DFT results

Compound  Space group  Functional  Orbital contribution μL to the moment of the most magnetic atom in r²SCAN [μ_B]
YCo2  P63/mmc  r2SCAN with spin-orbit coupling in second variation  0.087
AuCrS2  R-3m, no. 166  r2SCAN with spin-orbit coupling in second variation  -0.022
VTcCl6  R3, no. 146  r2SCAN with spin-orbit coupling in second variation  -0.038
Bi2FeCrO6  R3  r2SCAN with spin-orbit coupling in second variation  0.016